Simulation summary

hexagonal SrIn₂P₂ in P6₃/mmc by r2SCAN → formation energy per atom -0.79 eV per atom
Be3P2 in P213, carriers: electrons by a thermal average over PBEsol's bands (fitted to HSE06's) → electron conductivity mass m*_c from the HSE06 band structure 0.706 m0